DFT results

[r²SCAN+rVV10] Y4InSe3 (Cmmm): In 5s electron count per atom (filled states) = 1.2, centroid of the occupied In 5s PDOS (E_F = 0) = -5.68 eV, In 5p electron count per atom (filled states) = 2.5, centroid of the occupied In 5p PDOS (E_F = 0) = -1.41 eV, Y 4d electron count per atom (filled states) = 2.1, Se 4p electron count per atom (filled states) = 4.6
[r2SCAN meta-GGA] LaZnAl (Ima2): La 5d electron count per atom (filled states) = 2.5, centroid of the occupied La 5d PDOS (E_F = 0) = -2.08 eV, La 4f electron count per atom (filled states) = 0.2, centroid of the occupied La 4f PDOS (E_F = 0) = -1.40 eV, Zn 3d electron count per atom (filled states) = 9.9, centroid of the occupied Zn 3d PDOS (E_F = 0) = -7.34 eV
[r2SCAN meta-GGA] Y2Zn4Ga3Al (P-4m2): Ga 4p electron count per atom (filled states) = 3.0, centroid of the occupied Ga 4p PDOS (E_F = 0) = -3.02 eV, Al 3p electron count per atom (filled states) = 2.6, centroid of the occupied Al 3p PDOS (E_F = 0) = -3.63 eV
[r2SCAN meta-GGA] La2AgZn5 (Cmcm): La 5d electron count per atom (filled states) = 2.7, centroid of the occupied La 5d PDOS (E_F = 0) = -1.95 eV, La 4f electron count per atom (filled states) = 0.2, centroid of the occupied La 4f PDOS (E_F = 0) = -1.37 eV, Ag 4d electron count per atom (filled states) = 9.7, centroid of the occupied Ag 4d PDOS (E_F = 0) = -5.19 eV
[r2SCAN meta-GGA] V5Ge (Cmmm): V 3d electron count per atom (filled states) = 4.0, centroid of the occupied V 3d PDOS (E_F = 0) = -1.46 eV, Ge 4s electron count per atom (filled states) = 1.4, centroid of the occupied Ge 4s PDOS (E_F = 0) = -9.66 eV, Ge 4p electron count per atom (filled states) = 3.3, centroid of the occupied Ge 4p PDOS (E_F = 0) = -3.77 eV
[r2SCAN meta-GGA] Co5In6 (Immm): Co 3d electron count per atom (filled states) = 8.0, centroid of the occupied Co 3d PDOS (E_F = 0) = -1.86 eV, In 5s electron count per atom (filled states) = 1.1, centroid of the occupied In 5s PDOS (E_F = 0) = -6.48 eV, In 5p electron count per atom (filled states) = 2.3, centroid of the occupied In 5p PDOS (E_F = 0) = -3.87 eV
[r2SCAN meta-GGA] Y2Co12P7 (P-6): Y 4d electron count per atom (filled states) = 2.5, centroid of the occupied Y 4d PDOS (E_F = 0) = -3.62 eV, Co 3d electron count per atom (filled states) = 7.9, centroid of the occupied Co 3d PDOS (E_F = 0) = -2.39 eV, P 3p electron count per atom (filled states) = 3.7, centroid of the occupied P 3p PDOS (E_F = 0) = -5.49 eV
[r2SCAN meta-GGA] Nb2Ir2GaSb (I-42d): Nb 4d electron count per atom (filled states) = 4.1, niobium 4d band centre (filled states only, valence band top at zero) = -2.37 eV, Ir 5d electron count per atom (filled states) = 7.9, iridium 5d band centre (filled states only, valence band top at zero) = -3.23 eV, Ga 4s electron count per atom (filled states) = 1.2, gallium 4s band centre (filled states only, valence band top at zero) = -6.57 eV
[r2SCAN meta-GGA] YIr2Ga5 (Immm): Ga 4p electron count per atom (filled states) = 2.1, centroid of the occupied Ga 4p PDOS (E_F = 0) = -4.07 eV
[r2SCAN meta-GGA] CsCu4Se3 (P4/mmm): Cs 5p electron count per atom (filled states) = 6.0, centroid of the occupied Cs 5p PDOS (E_F = 0) = -9.20 eV, Cu 3d electron count per atom (filled states) = 9.8, centroid of the occupied Cu 3d PDOS (E_F = 0) = -2.26 eV, Se 4p electron count per atom (filled states) = 5.0, centroid of the occupied Se 4p PDOS (E_F = 0) = -3.69 eV
[r2SCAN meta-GGA] La5Ir2Ge (I4/mcm): La 5d electron count per atom (filled states) = 2.1, centroid of the occupied La 5d PDOS (E_F = 0) = -2.06 eV, La 4f electron count per atom (filled states) = 0.2, centroid of the occupied La 4f PDOS (E_F = 0) = -1.73 eV, Ir 5d electron count per atom (filled states) = 7.9, centroid of the occupied Ir 5d PDOS (E_F = 0) = -2.66 eV
[r2SCAN meta-GGA] KY2Ti2O5S2 (P4/mmm): K 3p electron count per atom (filled states) = 6.0, centroid of the occupied K 3p PDOS (E_F = 0) = -16.08 eV, Y 4d electron count per atom (filled states) = 1.3, centroid of the occupied Y 4d PDOS (E_F = 0) = -5.50 eV, Ti 3d electron count per atom (filled states) = 2.1, centroid of the occupied Ti 3d PDOS (E_F = 0) = -5.57 eV
[r2SCAN meta-GGA] Co2RuIr (I-4m2): Co 3d electron count per atom (filled states) = 7.7, centroid of the occupied Co 3d PDOS (E_F = 0) = -2.71 eV, Ru 4d electron count per atom (filled states) = 7.3, centroid of the occupied Ru 4d PDOS (E_F = 0) = -3.30 eV, Ir 5d electron count per atom (filled states) = 7.9, centroid of the occupied Ir 5d PDOS (E_F = 0) = -3.76 eV
[r2SCAN meta-GGA] Ti5MnRh6 (P2/m): Ti 3d electron count per atom (filled states) = 2.7, centroid of the occupied Ti 3d PDOS (E_F = 0) = -2.78 eV, Mn 3d electron count per atom (filled states) = 5.4, centroid of the occupied Mn 3d PDOS (E_F = 0) = -3.31 eV, Rh 4d electron count per atom (filled states) = 8.3, centroid of the occupied Rh 4d PDOS (E_F = 0) = -3.44 eV
[r²SCAN+U] Sr3LaV2O8 (Amm2): O 2p electron count per atom (filled states) = 5.1, oxygen 2p band centre (filled states only, valence band top at zero) = -3.75 eV
[r²SCAN+U] CoRh2TeO8 (Cmmm): Te 5p electron count per atom (filled states) = 1.3, centroid of the occupied Te 5p PDOS (E_F = 0) = -7.07 eV, O 2p electron count per atom (filled states) = 4.9, centroid of the occupied O 2p PDOS (E_F = 0) = -4.35 eV
[r²SCAN+rVV10] Ba3Si2N2 (P2_1/m): Ba 5p electron count per atom (filled states) = 6.0, centroid of the occupied Ba 5p PDOS (E_F = 0) = -13.43 eV, Si 3p electron count per atom (filled states) = 2.7, centroid of the occupied Si 3p PDOS (E_F = 0) = -2.46 eV, N 2p electron count per atom (filled states) = 4.5, centroid of the occupied N 2p PDOS (E_F = 0) = -2.88 eV
[r2SCAN meta-GGA] SrNi2Al9 (P6/mmm): Ni 3d electron count per atom (filled states) = 8.9, centroid of the occupied Ni 3d PDOS (E_F = 0) = -3.42 eV, Al 3p electron count per atom (filled states) = 2.3, centroid of the occupied Al 3p PDOS (E_F = 0) = -4.16 eV
[r²SCAN+rVV10] TlPmGeS4 (P2_1/m): Ge 4p electron count per atom (filled states) = 2.2, S 3p electron count per atom (filled states) = 4.6, sulfur 3p band centre (filled states only, valence band top at zero) = -1.95 eV
[r2SCAN meta-GGA] YIr3P (I4mm): Y 4d electron count per atom (filled states) = 2.1, centroid of the occupied Y 4d PDOS (E_F = 0) = -2.83 eV, Ir 5d electron count per atom (filled states) = 8.0, centroid of the occupied Ir 5d PDOS (E_F = 0) = -2.96 eV, P 3p electron count per atom (filled states) = 3.4, centroid of the occupied P 3p PDOS (E_F = 0) = -5.70 eV
[r2SCAN meta-GGA] Rb2Au2Pb (C2/c): Rb 4p electron count per atom (filled states) = 6.0, centroid of the occupied Rb 4p PDOS (E_F = 0) = -12.51 eV, Au 5d electron count per atom (filled states) = 9.8, centroid of the occupied Au 5d PDOS (E_F = 0) = -4.10 eV, Pb 6s electron count per atom (filled states) = 1.8, centroid of the occupied Pb 6s PDOS (E_F = 0) = -8.46 eV
[r2SCAN meta-GGA] Y3RuIn2 (Cmmm): In 5p electron count per atom (filled states) = 2.3, centroid of the occupied In 5p PDOS (E_F = 0) = -2.15 eV
[r2SCAN meta-GGA] In5Ga2Sn2 (C2/m): In 5s electron count per atom (filled states) = 1.2, centroid of the occupied In 5s PDOS (E_F = 0) = -4.80 eV, In 5p electron count per atom (filled states) = 1.7, centroid of the occupied In 5p PDOS (E_F = 0) = -3.67 eV, Ga 4s electron count per atom (filled states) = 1.2, centroid of the occupied Ga 4s PDOS (E_F = 0) = -6.16 eV
[r2SCAN meta-GGA] Ta6NbAl (Cmmm): Ta 5d electron count per atom (filled states) = 4.0, centroid of the occupied Ta 5d PDOS (E_F = 0) = -1.81 eV, Nb 4d electron count per atom (filled states) = 4.5, centroid of the occupied Nb 4d PDOS (E_F = 0) = -1.72 eV, Al 3p electron count per atom (filled states) = 2.4, centroid of the occupied Al 3p PDOS (E_F = 0) = -2.81 eV
[r2SCAN meta-GGA] BaPtCu (P-6m2): Ba 5p electron count per atom (filled states) = 6.0, centroid of the occupied Ba 5p PDOS (E_F = 0) = -13.44 eV, Pt 5d electron count per atom (filled states) = 9.4, centroid of the occupied Pt 5d PDOS (E_F = 0) = -2.69 eV, Cu 3d electron count per atom (filled states) = 9.8, centroid of the occupied Cu 3d PDOS (E_F = 0) = -2.64 eV
[r²SCAN+rVV10] Ho7PtI12 (R-3): Ho 5d electron count per atom (filled states) = 2.1, Pt 5d electron count per atom (filled states) = 8.6, platinum 5d band centre (filled states only, valence band top at zero) = -4.33 eV, I 5p electron count per atom (filled states) = 5.3, iodine 5p band centre (filled states only, valence band top at zero) = -4.60 eV
[r²SCAN+rVV10] C4H10Al3FNO13P3 (P-1): N 2p electron count per atom (filled states) = 3.6, nitrogen 2p band centre (filled states only, valence band top at zero) = -7.16 eV, H 1s electron count per atom (filled states) = 0.6, hydrogen 1s band centre (filled states only, valence band top at zero) = -5.27 eV, Al 3p electron count per atom (filled states) = 0.7, aluminum 3p band centre (filled states only, valence band top at zero) = -5.35 eV
[r2SCAN meta-GGA] KTl2In3F12 (R-3m): In 5s electron count per atom (filled states) = 0.4, indium 5s band centre (filled states only, valence band top at zero) = -5.35 eV, In 5p electron count per atom (filled states) = 0.5, indium 5p band centre (filled states only, valence band top at zero) = -3.57 eV, F 2p electron count per atom (filled states) = 5.6, fluorine 2p band centre (filled states only, valence band top at zero) = -2.48 eV
[r2SCAN meta-GGA] CaHf2Pd9 (P4/mmm): Hf 5d electron count per atom (filled states) = 2.7, centroid of the occupied Hf 5d PDOS (E_F = 0) = -3.18 eV, Pd 4d electron count per atom (filled states) = 9.4, centroid of the occupied Pd 4d PDOS (E_F = 0) = -2.83 eV
[r²SCAN+U] CsUO3 (Pm-3m): Cs 5p electron count per atom (filled states) = 5.9, cesium 5p band centre (filled states only, valence band top at zero) = -6.61 eV, U 6d electron count per atom (filled states) = 1.6, uranium 6d band centre (filled states only, valence band top at zero) = -3.43 eV, U 5f electron count per atom (filled states) = 2.5, uranium 5f band centre (filled states only, valence band top at zero) = -1.26 eV
[r2SCAN meta-GGA] MnCo2AuN (P4/mmm): Mn 3d electron count per atom (filled states) = 5.5, centroid of the occupied Mn 3d PDOS (E_F = 0) = -3.10 eV, Co 3d electron count per atom (filled states) = 7.7, centroid of the occupied Co 3d PDOS (E_F = 0) = -2.44 eV, Au 5d electron count per atom (filled states) = 9.7, centroid of the occupied Au 5d PDOS (E_F = 0) = -5.21 eV
[r²SCAN+rVV10] CaInBi4 (Cmcm): In 5s electron count per atom (filled states) = 1.6, centroid of the occupied In 5s PDOS (E_F = 0) = -4.74 eV, In 5p electron count per atom (filled states) = 1.9, Bi 6s electron count per atom (filled states) = 1.8, centroid of the occupied Bi 6s PDOS (E_F = 0) = -10.85 eV, Bi 6p electron count per atom (filled states) = 3.3